Computed values

compound  system  method  remark  result
breaking of the silicon-silicon bond in SiH2(OH)-SiH2F (a molecular model of silicon) by liquid water  associative pathway in pure water, 3 extra explicit H2O  PBE0-D3(BJ)/SMD//B3LYP-D4  this method missed its lab check  Gibbs energy of activation at 25 °C taken as the largest increase from the reactants or any preceding minimum 100.6 kJ mol⁻¹; log10(k_Eyring/s⁻¹) per bond at 25 °C in pure water -4.8
the aqueous cleavage of the Hf-O bond of Hf(OH)3-OSi(OH)3 (a cluster model of a silicate of Hf) by H3PO4  3 further explicit waters, etchant at 1 mol/L, a path on which the metal first binds the new group  LC-ωPBE-D3(BJ)/SMD//B3LYP-D4  this method missed its lab check; the metal has fewer neighbors than in many solids, so may react far more easily than its film; the metal may hold too few waters; ωB97M-V's barriers on metals are below measured ones; forms with a further bridge, which can be much lower, were left out  overall free-energy barrier ΔG‡ (25 °C, largest climb from the reactants or any earlier minimum, even an off-pathway one) 60.1 kJ mol⁻¹; log10(k_Eyring/s⁻¹) per bond at 25 °C with 1 mol/L etchant 2.3
bond-cleaving attack of water, assisted by H3PO4, on the Si–O bond of the SiON cluster model Si(NH2)(OH)2-OSiH3 in the aqueous phase  microsolvated by 3 extra waters, 1 mol/L etchant, associative route  ωB97M-V/C-PCM//B3LYP-D4  this method missed its lab check; probably overstates the barrier, as another protonated group would leave first  overall free-energy barrier ΔG‡ (25 °C, largest climb from the reactants or any earlier minimum, even an off-pathway one) 53.8 kJ mol⁻¹; log10(k_Eyring/s⁻¹) per bond at 25 °C with 1 mol/L etchant 3.4
aqueous cleavage of the Si-C bond of Si(OH)3-CH2OH (a cluster model of a low-k film, as made or after a plasma) by water  associative pathway in pure water, 3 extra explicit H2O  ωB97M-V/SMD//B3LYP-D4  this method missed its lab check  Gibbs energy of activation at 25 °C taken as the largest increase from the reactants or any preceding minimum 169.2 kJ mol⁻¹; log10(k_Eyring/s⁻¹) per bond at 25 °C in pure water -16.8
aqueous H2O2/H3O⁺ oxidation of the In-As bond in the InAs model cluster In(OH)2(H2O)-AsH2  3 further explicit waters, etchant at 1 mol/L, its parts already together, an alternative to the lowest path found, multistep oxidation  ωB97M-V/C-PCM//B3LYP-D4  this method missed its lab check; the vibrations don't confirm a saddle; probably too high, as this functional overestimates saddles with a long O-O bond; the metal has fewer neighbors than in many solids, so may react far more easily than its film; the metal may hold too few waters; ωB97M-V's barriers on metals are below measured ones  Gibbs energy of activation at 25 °C taken as the largest increase from the reactants or any preceding minimum 146.2 kJ mol⁻¹
Si-H bond breaking in SiF3-H (etch species: OH⁻, solvent: water)  associative alternative to the lowest reaction path identified, at 1 M etchant with 3 more explicit waters  ωB97M-V/SMD//B3LYP-D4  this method missed its lab check; rough, as a constrained structure stands in for a saddle  Gibbs energy of activation at 25 °C taken as the largest increase from the reactants or any preceding minimum 97.8 kJ mol⁻¹
the aqueous cleavage of the Si-N bond of Si(OH)3-NH2 (a cluster model of silicon nitride) by HF with H3O⁺  3 further explicit waters, etchant at 1 mol/L, its parts already together, associative path  PBE0-D3(BJ)/SMD//B3LYP-D4  this method missed its lab check; ωB97M-V's Si-N barriers are far below those from measured etch rates  Gibbs energy of activation at 25 °C taken as the largest increase from the reactants or any preceding minimum 27.7 kJ mol⁻¹; log10 of the per-bond transition state theory rate in s⁻¹ at 25 °C with 1 M preformed etchant complex 7.9
aqueous oxidation of the Si-Si bond of Si(AsH2)(SiH3)(OH)-SiH3 (a cluster model of silicon with arsenic) by H2O2  stepwise oxidation mechanism, 3 additional explicit waters, etchant concentration 1 mol/L  ωB97M-V/SMD//B3LYP-D4  this method missed its lab check  Gibbs energy of activation at 25 °C taken as the largest increase from the reactants or any preceding minimum 108.9 kJ mol⁻¹; log10(k_Eyring/s⁻¹) per bond at 25 °C with 1 mol/L etchant -6.3; log_10 of the per-bond second-order Eyring rate constant (M⁻¹ s⁻¹) at 25 °C in the dilute limit -6.3
aqueous cleavage of the Si-O bond of Si((CH2)3NH2)(OH)2-OSiH3 (a cluster model of a low-k film or a silane's monolayer) by water  pure water, 3 explicit water molecules added, associative alternative to the lowest pathway identified  ωB97M-V/SMD//B3LYP-D4  this method missed its lab check  Gibbs energy of activation at 25 °C taken as the largest increase from the reactants or any preceding minimum 67.9 kJ mol⁻¹
the aqueous cleavage of the Si-N bond of Si(NH2)3-N(SiH3)2 (a cluster model of silicon nitride) by HF2⁻  3 further explicit waters, etchant at 1 mol/L, an alternative to the lowest path found, associative path  LC-ωPBE-D3(BJ)/SMD//B3LYP-D4  this method missed its lab check; ωB97M-V's Si-N barriers are far below those from measured etch rates  Gibbs energy of activation at 25 °C taken as the largest increase from the reactants or any preceding minimum 86.1 kJ mol⁻¹
the aqueous oxidation of the Ge-H bond of Ge(SiH3)3-H (a cluster model of SiGe) by HO2⁻  3 further explicit waters, etchant at 1 mol/L, one-step oxidation  ωB97M-V/C-PCM//B3LYP-D4  this method missed its lab check; probably too high, as this functional overestimates saddles with a long O-O bond; ωB97M-V's barriers for Ge and SiGe are far above those from measured etch rates  Gibbs energy of activation at 25 °C taken as the largest increase from the reactants or any preceding minimum 132.1 kJ mol⁻¹; log10(k_Eyring/s⁻¹) per bond at 25 °C with 1 mol/L etchant -10.4
aqueous cleavage of the Si-C bond of Si(OH)3-CH2SiH3 (a cluster model of SiC or SiCO) by F⁻ with NH4⁺  1 M pre-complexed etchant, +3 explicit H2O, associative route  PBE0-D3(BJ)/SMD//B3LYP-D4  this method missed its lab check  Gibbs energy of activation at 25 °C taken as the largest increase from the reactants or any preceding minimum 134.4 kJ mol⁻¹; log10 of the per-bond transition state theory rate in s⁻¹ at 25 °C with 1 M preformed etchant complex -10.7